DFT results

1. amorphous In-Ga-Zn-O (In:Ga:Zn = 2:1:1), O atom (neighbours Zn at 1.82 Å (which has 3 O), In at 2.11 Å (6 O), In at 2.21 Å (5 O), In at 2.36 Å (5 O); 2.58 Å from the defect) at an O vacancy holding two H (charge 0; as two H on metals; the missing O was bonded to 3 In and 1 Zn; nearest metals In at 2.0 Å, In at 2.2 Å, In at 2.3 Å, Zn at 3.1 Å and Ga at 3.6 Å): LAK on r²SCAN geometries (remark: such values missed their lab check; a learned potential made the glass; the sign means little, as η is near 1) ¹⁷O C_Q -1.43 MHz, EFG asymmetry parameter η 0.95
2. amorphous In2O3, O atom (bonded to 4 In; 3.92 Å from the defect) at interstitial H (charge +1; as a hydroxyl; nearest metals In at 2.4 Å, In at 2.4 Å, In at 2.8 Å, In at 2.9 Å and In at 3.3 Å): DFT-r2SCAN (remark: such values missed their lab check; a learned potential made the glass) ¹⁷O C_Q -2.28 MHz, EFG asymmetry parameter η 0.38
3. amorphous In-Ga-Zn-O (In:Ga:Zn = 1:3:6), O atom (bonded to 1 In and 2 Ga; 2.17 Å from the defect) at interstitial H (charge +1; as a hydroxyl; nearest metals Ga at 2.4 Å, Zn at 2.4 Å, Ga at 2.6 Å, In at 2.9 Å and Ga at 3.1 Å): HSE06 on r²SCAN geometries (remark: such values missed their lab check; a learned potential made the glass) ¹⁷O C_Q 4.43 MHz
4. amorphous InGaZnO4 of low density (5.24 g/cm³), O atom (bonded to 1 Ga and 3 Zn; to 1 Ga and 2 Zn without the defect; 3.40 Å from the defect) at an O vacancy (charge +2; the missing O was bonded to 1 In, 2 Ga and 1 Zn; nearest metals Ga at 1.9 Å, Ga at 2.0 Å, Zn at 2.1 Å, In at 2.5 Å and Zn at 3.7 Å): LAK on r²SCAN geometries (remark: such values missed their lab check; a learned potential made the glass; includes a lasting rearrangement of the glass) ¹⁷O C_Q -1.43 MHz
5. amorphous In-Ga-Zn-O (In:Ga:Zn = 3:1:2), O atom (bonded to 3 In and 1 Zn at 2.02 to 2.28 Å), defect-free, quenched sample 6: r²SCAN with semicore states (remark: such values missed their lab check; a learned potential made the glass) ¹⁷O C_Q -1.96 MHz
6. amorphous InZnO_x (In/Zn = 1/3), O atom (bonded to 1 In and 3 Zn; 3.68 Å from the defect) at interstitial H (charge +1; as a hydroxyl; nearest metals Zn at 2.4 Å, Zn at 2.4 Å, Zn at 2.5 Å, Zn at 2.9 Å and Zn at 2.9 Å): DFT-r2SCAN (remark: such values missed their lab check; a learned potential made the glass) ¹⁷O C_Q -1.95 MHz, EFG asymmetry parameter η 0.85
7. amorphous Ga-Zn oxide (Ga:Zn = 1:2), O atom (bonded to 1 Ga and 2 Zn; 2.59 Å from the defect) at interstitial H (charge -1; as H on metal; nearest metals Ga at 1.5 Å, Zn at 2.2 Å, Zn at 2.3 Å, Zn at 2.9 Å and Zn at 3.4 Å): LAK on r²SCAN geometries (remark: such values missed their lab check; a learned potential made the glass; usually not the lowest form at this charge) ¹⁷O C_Q 4.14 MHz
8. amorphous InGaO_x (In/Ga = 1/2), O atom (bonded to 1 In and 2 Ga; 2.79 Å from the defect) at interstitial H (charge -1; as a hydroxyl; nearest metals Ga at 2.5 Å, In at 2.6 Å, Ga at 2.7 Å, In at 2.7 Å and In at 3.5 Å): DFT-r2SCAN (remark: such values missed their lab check; a learned potential made the glass; metals trap two of the electrons, and in HSE06 such forms are almost never as stable as charge +1; includes a lasting rearrangement of the glass) ¹⁷O C_Q 5.38 MHz, EFG asymmetry parameter η 0.56
9. amorphous In-Ga-Zn-O (In:Ga:Zn = 1:4:1), O atom (bonded to 2 In and 2 Ga; 3.22 Å from the defect) at interstitial H (charge -1; as H on metal; nearest metals In at 1.9 Å, In at 2.0 Å, Zn at 2.8 Å, In at 2.9 Å and Ga at 3.2 Å): DFT-r2SCAN (remark: such values missed their lab check; a learned potential made the glass; usually not the lowest form at this charge) ¹⁷O C_Q 2.23 MHz, EFG asymmetry parameter η 0.13
10. amorphous In-Ga-Zn-O (In:Ga:Zn = 1:3:2), O atom (bonded to 1 In, 1 Ga and 1 Zn; 3.39 Å from the defect) at interstitial H (charge +1; as a hydroxyl; nearest metals Ga at 2.4 Å, Zn at 2.6 Å, In at 2.6 Å, Ga at 2.7 Å and Zn at 2.9 Å): HSE06 on r²SCAN geometries (remark: such values missed their lab check; a learned potential made the glass) ¹⁷O C_Q 6.45 MHz
11. amorphous InZnO_x (In/Zn = 2/1), O atom (bonded to 4 In; 2.68 Å from the defect) at an O vacancy holding two H (charge +2; as one H on metal and a hydroxyl; the missing O was bonded to 4 In; nearest metals In at 2.1 Å, In at 2.2 Å, In at 2.7 Å, In at 3.1 Å and In at 3.5 Å): DFT-r2SCAN (remark: such values missed their lab check; a learned potential made the glass) ¹⁷O C_Q -3.11 MHz, EFG asymmetry parameter η 0.81
12. amorphous Ga-Zn oxide (Ga:Zn = 1:5), O atom (bonded to 1 Ga and 2 Zn; 3.54 Å from the defect) at an O vacancy holding two H (charge 0; as two H on metals; the missing O was bonded to 4 Zn; nearest metals Zn at 1.7 Å, Zn at 1.8 Å, Zn at 2.8 Å, Zn at 2.9 Å and Zn at 3.7 Å): DFT-r2SCAN (remark: such values missed their lab check; a learned potential made the glass; the sign means little, as η is near 1) ¹⁷O C_Q -5.18 MHz, EFG asymmetry parameter η 0.91
13. amorphous In-Ga-Zn oxide (In:Ga:Zn = 1:1:4), O atom (bonded to 1 Ga and 3 Zn at 1.81 to 2.05 Å), defect-free, quenched sample 2: r²SCAN with semicore states (remark: such values missed their lab check; a learned potential made the glass) ¹⁷O C_Q -1.78 MHz
14. amorphous InGaO_x (In/Ga = 3/1), O atom (bonded to 4 In at 2.13 to 2.53 Å), defect-free, quenched sample 1: HSE06 on r²SCAN geometries (remark: such values missed their lab check; a learned potential made the glass) ¹⁷O C_Q 2.63 MHz
15. amorphous In-Zn oxide (In:Zn = 1:5), O atom (bonded to 1 In and 3 Zn at 1.96 to 2.22 Å), defect-free, quenched sample 1: HSE06 on r²SCAN geometries (remark: such values missed their lab check; a learned potential made the glass) ¹⁷O C_Q 1.36 MHz
16. amorphous In-Ga-Zn-O (In:Ga:Zn = 5:1:3), O atom (bonded to 2 In and 2 Zn; 3.21 Å from the defect) at an O vacancy holding two H (charge 0; as two H on metals; the missing O was bonded to 3 In and 1 Zn; nearest metals In at 1.9 Å, In at 2.5 Å, In at 2.5 Å, Zn at 2.6 Å and In at 3.6 Å): LAK on r²SCAN geometries (remark: such values missed their lab check; a learned potential made the glass) ¹⁷O C_Q 1.60 MHz
17. amorphous InGaO_x (In/Ga = 1/1), O atom (bonded to 2 Ga; 3.60 Å from the defect) at an O vacancy holding one H (charge +1; as H on metal; the missing O was bonded to 3 In; nearest metals In at 2.0 Å, In at 2.1 Å, In at 2.5 Å, Ga at 3.2 Å and In at 3.5 Å): HSE06 on r²SCAN geometries (remark: such values missed their lab check; a learned potential made the glass) ¹⁷O C_Q -5.61 MHz
18. amorphous GaZnO_x (Ga/Zn = 5/1), O atom (bonded to 2 Ga and 1 Zn; 2.57 Å from the defect) at an O vacancy holding two H (charge +2; as one H on metal and a hydroxyl; the missing O was bonded to 3 Ga; nearest metals Ga at 1.8 Å, Ga at 1.9 Å, Ga at 2.2 Å, Ga at 3.4 Å and Ga at 3.7 Å): LAK on r²SCAN geometries (remark: such values missed their lab check; a learned potential made the glass) ¹⁷O C_Q 4.25 MHz
19. amorphous In-Ga-Zn-O (In:Ga:Zn = 5:1:6), O atom (bonded to 1 In, 1 Ga and 2 Zn at 1.85 to 2.11 Å), defect-free, quenched sample 4: HSE06 on r²SCAN geometries (remark: such values missed their lab check; a learned potential made the glass) ¹⁷O C_Q 3.00 MHz
20. amorphous Ga2O3, O atom (bonded to 3 Ga; 2.58 Å from the defect) at interstitial H (charge -1; as H on metal; nearest metals Ga at 1.6 Å, Ga at 2.1 Å, Ga at 2.8 Å, Ga at 2.8 Å and Ga at 3.5 Å): HSE06 on r²SCAN geometries (remark: such values missed their lab check; a learned potential made the glass; usually not the lowest form at this charge) ¹⁷O C_Q 5.18 MHz
21. amorphous In-Ga-Zn-O (In:Ga:Zn = 3:1:1), O atom (bonded to 3 In and 1 Zn; 3.89 Å from the defect) at interstitial H (charge -1; as a hydroxyl; nearest metals In at 2.7 Å, In at 2.8 Å, In at 2.9 Å, In at 3.0 Å and Zn at 3.1 Å): LAK on r²SCAN geometries (remark: such values missed their lab check; a learned potential made the glass; metals trap two of the electrons, and in HSE06 such forms are almost never as stable as charge +1; includes a lasting rearrangement of the glass) ¹⁷O C_Q 2.40 MHz
22. amorphous GaZnO_x (Ga/Zn = 2/1), O atom (bonded to 2 Ga and 2 Zn; 3.26 Å from the defect) at interstitial H (charge +1; as a hydroxyl; nearest metals Ga at 2.2 Å, Ga at 2.3 Å, Ga at 2.6 Å, Ga at 2.8 Å and Ga at 3.4 Å): DFT-r2SCAN (remark: such values missed their lab check; a learned potential made the glass) ¹⁷O C_Q 2.86 MHz, EFG asymmetry parameter η 0.39
23. amorphous In-Zn oxide (In:Zn = 1:1), O atom (bonded to 2 In and 1 Zn; 3.97 Å from the defect) at an O vacancy holding one H (charge +1; as H on metal; the missing O was bonded to 1 In and 3 Zn; nearest metals Zn at 1.7 Å, In at 2.2 Å, Zn at 2.4 Å, Zn at 2.5 Å and In at 3.3 Å): HSE06 on r²SCAN geometries (remark: such values missed their lab check; a learned potential made the glass; the sign means little, as η is near 1) ¹⁷O C_Q 3.91 MHz
24. amorphous GaZnO_x (Ga/Zn = 1/1), O atom (bonded to 1 Ga and 3 Zn; 3.93 Å from the defect) at interstitial H (charge -1; as a hydroxyl; nearest metals Ga at 2.4 Å, Ga at 2.5 Å, Zn at 2.5 Å, Ga at 2.7 Å and Ga at 2.9 Å): DFT-r2SCAN (remark: such values missed their lab check; a learned potential made the glass; metals trap two of the electrons, and in HSE06 such forms are almost never as stable as charge +1; includes a lasting rearrangement of the glass; the sign means little, as η is near 1) ¹⁷O C_Q 3.38 MHz, EFG asymmetry parameter η 0.99